DFT results

Within HSE06-D3(BJ)//r2SCAN+rVV10, the etch step (*O)3Si(NH2) + HF(g) + H2O(g) → (*O)3SiF + H2O(g) + NH3(g) (HF replacing NH2, with H2O as the proton's relay) on hydroxylated α-cristobalite SiO2(101) (4.9 OH/nm², single silanols) (supercell cross-section 1.63 nm²) is found to have a computed E_gap (thin slab, incl. surface states, before reaction) of 6.96 eV, a vacuum-aligned HOMO level of the starting slab of -8.25 eV, a lowest unoccupied level of the slab relative to the vacuum level before reaction of -1.28 eV, a computed E_LUMO − E_HOMO of the reacted thin slab (surface states counted, any gas product removed) of 7.65 eV, a top of the slab's occupied states relative to vacuum at the end of the step, with any evolved gas removed of -9.14 eV and an E_LUMO − E_vac of the slab (after the step, any gaseous product desorbed) of -1.49 eV.

The etch step (*Si)2(*SiF)SiF + MeOH(g) → (*Si)2(*SiF)Si(OCH3) + HF(g) (MeOH replacing F) on Si(100)(2×1) with two F atoms per dimer (one on each Si) (supercell cross-section 1.18 nm²) was studied in HSE06-D3(BJ)//r2SCAN+rVV10 (remark: its k-points omit Γ, so the gap may be too wide), where its computed E_gap (thin slab, incl. surface states, before reaction) equals 1.88 eV, its vacuum-aligned HOMO level of the starting slab equals -7.13 eV, its lowest unoccupied level of the slab relative to the vacuum level before reaction equals -5.25 eV, its computed thin-slab band gap including surface states at the transition state equals 1.88 eV, its computed E_LUMO − E_HOMO of the reacted thin slab (surface states counted, any gas product removed) equals 1.88 eV and its top of the slab's occupied states relative to vacuum at the end of the step, with any evolved gas removed equals -6.63 eV.